First-principles data

DFT-PBE run on trigonal TiMoN2(10-10) surface (P-3m1), d_slab = 7.4 Å finished: average nearest-neighbor distance ⟨dNN⟩ = 2.083 Å, slab thickness between the outermost nuclei = 6.192 Å, shortest interatomic distance = 1.993 Å
DFT-PBEsol run on PdAu (R-3m), (10-10) surface, 4.9 Å film finished: average nearest-neighbor distance ⟨dNN⟩ = 2.687 Å, slab thickness between the outermost nuclei = 4.693 Å, shortest interatomic distance = 2.654 Å
DFT-PBEsol run on β-Si3N4(0001) surface, d_slab = 5.8 Å finished: average nearest-neighbor distance ⟨dNN⟩ = 1.670 Å, slab thickness between the outermost nuclei = 4.861 Å, shortest interatomic distance = 1.619 Å
DFT-PBEsol run on rhombohedral LiAgCl2(11-20) surface (R-3m), d_slab = 3.7 Å finished: average nearest-neighbor distance ⟨dNN⟩ = 2.305 Å, slab thickness between the outermost nuclei = 2.978 Å, shortest interatomic distance = 2.289 Å
DFT (r2SCAN) run on rhombohedral InGaN2(11-20) surface (R-3m), d_slab = 9.4 Å finished: average nearest-neighbor distance ⟨dNN⟩ = 2.029 Å, slab thickness between the outermost nuclei = 8.428 Å, shortest interatomic distance = 1.924 Å
PBE+D3(BJ) run on monoclinic WMoS4 (C2/m), 2D sheet, 2-layer stack finished: average nearest-neighbor distance ⟨dNN⟩ = 2.404 Å, out-of-plane distance between the outermost atoms = 9.219 Å, mean spacing of neighbouring layers = 6.075 Å
DFT-PBEsol run on tetragonal InBi(100) surface (P4/nmm), d_slab = 7.3 Å finished: average nearest-neighbor distance ⟨dNN⟩ = 3.184 Å, slab thickness between the outermost nuclei = 4.813 Å, shortest interatomic distance = 3.123 Å
DFT-PBEsol run on TiTaRu2 (P4/mmm), (110) surface, 4.3 Å film finished: average nearest-neighbor distance ⟨dNN⟩ = 2.549 Å, slab thickness between the outermost nuclei = 2.168 Å, shortest interatomic distance = 2.545 Å
DFT (r2SCAN) run on CdSiCTe (R3m), (11-20) surface, 5.8 Å film finished: average nearest-neighbor distance ⟨dNN⟩ = 2.058 Å, slab thickness between the outermost nuclei = 4.252 Å, shortest interatomic distance = 1.717 Å
DFT (r2SCAN) run on MgSc2Ga2 (P4/mbm), (100) surface, 7.2 Å film finished: average nearest-neighbor distance ⟨dNN⟩ = 2.765 Å, slab thickness between the outermost nuclei = 5.875 Å, shortest interatomic distance = 2.689 Å
DFT (r2SCAN) run on orthorhombic Sc2TaNbO8(001) surface (Immm), d_slab = 3.4 Å finished: average nearest-neighbor distance ⟨dNN⟩ = 2.011 Å, slab thickness between the outermost nuclei = 2.486 Å, shortest interatomic distance = 1.996 Å
DFT-PBE run on chalcopyrite MgSiN2(110) surface (I-42d), d_slab = 4.9 Å finished: average nearest-neighbor distance ⟨dNN⟩ = 1.773 Å, slab thickness between the outermost nuclei = 3.639 Å, shortest interatomic distance = 1.646 Å
DFT-PBEsol run on Ni(111) surface, d_slab = 6.0 Å finished: average nearest-neighbor distance ⟨dNN⟩ = 2.424 Å, slab thickness between the outermost nuclei = 3.940 Å, shortest interatomic distance = 2.424 Å
DFT-PBE run on trigonal NaLiAl2S4(11-20) surface (P3m1), d_slab = 5.8 Å finished: average nearest-neighbor distance ⟨dNN⟩ = 2.302 Å, slab thickness between the outermost nuclei = 5.178 Å, shortest interatomic distance = 2.113 Å
DFT-PBEsol run on InAu3O2 (R-3m), (0001) surface, 13.5 Å film finished: average nearest-neighbor distance ⟨dNN⟩ = 2.080 Å, slab thickness between the outermost nuclei = 11.44 Å, shortest interatomic distance = 2.011 Å
DFT-PBE run on orthorhombic Bi2Se3(001) surface, d_slab = 17.1 Å finished: average nearest-neighbor distance ⟨dNN⟩ = 2.779 Å, slab thickness between the outermost nuclei = 15.93 Å, shortest interatomic distance = 2.692 Å
DFT-PBE run on orthorhombic Sr2CuO3(001) surface (Immm), d_slab = 12.7 Å finished: average nearest-neighbor distance ⟨dNN⟩ = 2.151 Å, slab thickness between the outermost nuclei = 10.23 Å, shortest interatomic distance = 1.946 Å
DFT-PBEsol run on orthorhombic HgLiTe(100) surface (Pnma), d_slab = 11.8 Å (remark: doubtful: the cells may differ in a second way, such as a distortion that only some of them made, so their differences needn't come from the stated change) finished: average nearest-neighbor distance ⟨dNN⟩ = 2.791 Å, slab thickness between the outermost nuclei = 12.02 Å, shortest interatomic distance = 2.713 Å
DFT-PBE run on orthorhombic NiGe(100) surface (Pnma), d_slab = 8.1 Å finished: average nearest-neighbor distance ⟨dNN⟩ = 2.381 Å, slab thickness between the outermost nuclei = 7.330 Å, shortest interatomic distance = 2.344 Å
DFT-PBE run on ferroelectric LiTaO3 (R3c), (11-20) surface, 7.8 Å film finished: average nearest-neighbor distance ⟨dNN⟩ = 1.913 Å, slab thickness between the outermost nuclei = 7.875 Å, shortest interatomic distance = 1.803 Å
rev-vdW-DF2 run on tetragonal FeS (P4/nmm), 2D sheet, layer count 1 finished: average nearest-neighbor distance ⟨dNN⟩ = 2.166 Å, out-of-plane distance between the outermost atoms = 2.466 Å, lattice parameter a = 3.561 Å
DFT-PBE run on rhombohedral In2AsSb(11-20) surface (R-3m), d_slab = 6.2 Å finished: average nearest-neighbor distance ⟨dNN⟩ = 2.826 Å, slab thickness between the outermost nuclei = 4.407 Å, shortest interatomic distance = 2.744 Å
PBE+D3(BJ) run on monoclinic In3Se2S (Cm), 2D sheet, 2-layer stack finished: average nearest-neighbor distance ⟨dNN⟩ = 2.594 Å, out-of-plane distance between the outermost atoms = 13.69 Å, mean spacing of neighbouring layers = 8.255 Å
DFT-PBE run on MgZn (Pmmn), (100) surface, 4.7 Å film finished: average nearest-neighbor distance ⟨dNN⟩ = 2.756 Å, slab thickness between the outermost nuclei = 3.142 Å, shortest interatomic distance = 2.646 Å